First-principles data

1. nickel interstitial in amorphous In2O3, q = +3, E_F = E_g/2 above the VBM, average of the lowest-energy sites of all cells: DD-PBE0 on r2SCAN geometries (remark: not checked against measurements; a learned potential made the glass) dissolution energy with respect to a free Ni atom -6.37 eV
2. carbon-doped oxide (SiCOH) with one CH3 per Si (amorphous Si22C22O33H66 model), one Kr atom, lowest-energy interstitial site of one cell, centre 2.84 Å from the nearest pristine host atom, shortest contact with the host Kr···H 2.95 Å: rev-vdW-DF2 on r2SCAN+rVV10 geometries (remark: not checked against measurements; the glass is a bond-switching model) E_sol (vs. free gas, < 0 if bound) -0.26 eV
3. Ti2N (P42/mnm, #136), Ca_Ti defect: optB86b-vdW on r2SCAN geometries (remark: not checked against measurements) heat of solution of calcium (references: bulk Ca and bulk Ti) 2.85 eV
4. TiC (Fm-3m, #225), Bi_C defect, Δμ_i ≤ 0 and vacancy E_f ≥ 0 as the only bounds on the rich limits, no limits from other compounds: r2SCAN meta-GGA (remark: not checked against measurements) solution energy of Bi under Ti-rich conditions, relative to bulk Bi 7.55 eV, solution energy of Bi under C-rich conditions, relative to bulk Bi 8.35 eV
5. a-As2Se3, one H2 molecule, lowest-energy interstitial site of one cell, centre 3.09 Å from the nearest pristine host atom, shortest contact with the host H···As 3.01 Å: r2SCAN on r2SCAN+rVV10 geometries (remark: not checked against measurements; a learned potential made the glass) E_sol (vs. free gas, < 0 if bound) 0.02 eV
6. TiSi2 (Fddd, #70), Be_Ti defect, Δμ_i ≤ 0 and vacancy E_f ≥ 0 as the only bounds on the rich limits, no limits from other compounds: r2SCAN meta-GGA (remark: not checked against measurements) solution energy of Be under Ti-rich conditions, relative to bulk Be 4.01 eV, solution energy of Be under Si-rich conditions, relative to bulk Be 2.42 eV
7. NiSi (Pnma, #62), O_i defect, ground-state site, O source: H2O, by-product: H2: r2SCAN+rVV10 on rescaled r2SCAN geometries (remark: not checked against measurements) heat of solution without zero-point correction 2.43 eV, ZPE-corrected solution energy (ZPE from r2SCAN) 2.22 eV
8. amorphous Y2Si2O7, one H2 molecule, at one cell's lowest site, centred 2.5 Å from the nearest atom of the undisturbed glass, closest contact H to O 2.17 Å: PBE0-D3(BJ) on r2SCAN+rVV10 geometries (remark: not checked against measurements; a learned potential made the glass) E_sol (vs. free gas, < 0 if bound) -0.22 eV